Computed values

* Na2SrThTe4 (space group No. 10): r²SCAN r2SCAN band gap without spin-orbit coupling 1.67 eV
* Mg3UN4 (space group No. 139): r²SCAN splitting of the top two valence bands 0.83 eV
* Ba3Au2Zn2Sb4 (space group P-3m1): r2SCAN+rVV10 R at λ = 450 nm 42 %, R at λ = 550 nm 45 %, R at λ = 633 nm 50 %, R at λ = 650 nm 50 %
* La2SbO2 (space group No. 139): r²SCAN compression modulus 67 GPa
* Ba3Mn2S6 (space group I4/mmm): r2SCAN+rVV10 d(log moment)/d(log volume) 0.29, bulk modulus −V(∂P/∂V) 54.2 GPa
* NaCaAlSi2O7 (space group No. 35): r2SCAN + SOC valence-band spin splitting 1 meV, CB spin splitting 0.00 meV
* Tm3Ni6Ga2 (space group No. 229): r²SCAN compression modulus 118 GPa
* Ca2NiZn (space group No. 160): r2SCAN+rVV10 small-sphere absorption in water over the 400–700 nm range 35 μm²/μm³, small-sphere absorption in water over the 700–1350 nm range 8.6 μm²/μm³
* CaMg3Ge2 (space group No. 12): r²SCAN minimum magnesium–germanium bond distance d_min 2.62 Å, minimum calcium–germanium bond distance d_min 3.25 Å
* YInSeS (space group No. 187): r2SCAN+rVV10 effective mass of electrons in the (001) plane 0.52 m₀, effective electron mass in the c direction 0.78 m₀
* SrRh2P2 (space group I4/mmm): r²SCAN density of states at the Fermi level 0.56 per eV per atom
* LiZnF4 (space group P21/c): r2SCAN shifted to the HSE06 gap refractive index at 589 nm for light polarized along c 2.41, refractive index n along [010] at λ = 589 nm 2.60, refractive index at 589 nm normal to the bc plane 3.07
* BaCu6As4 (space group I4/mmm): r²SCAN Ba 5d contribution to N(EF) in states per eV per Ba atom 0.25, Cu 3d contribution to N(EF) in states per eV per Cu atom 0.23, As 4s contribution to N(EF) in states per eV per As atom 0.021, As 4p contribution to N(EF) in states per eV per As atom 0.65
* K3Ca2PtO6 (space group No. 12): r²SCAN density of states at the Fermi level 0.52 per eV per atom
* K2FeMo2O8·2H2O (space group No. 2): r2SCAN+U minimum oxygen–hydrogen bond distance d_min 0.97 Å, minimum molybdenum–oxygen bond distance d_min 1.75 Å, minimum iron–oxygen bond distance d_min 2.08 Å, minimum potassium–oxygen bond distance d_min 2.72 Å
* HgGa4As4S (space group R3m): r²SCAN As 4s-band center vs. VBM (occupied states) -10.96 eV, 4p orbital population per As atom (occupied states) 3.7, As 4p-band center vs. VBM (occupied states) -2.96 eV, 3p orbital population per S atom (occupied states) 4.9, S 3p-band center vs. VBM (occupied states) -3.10 eV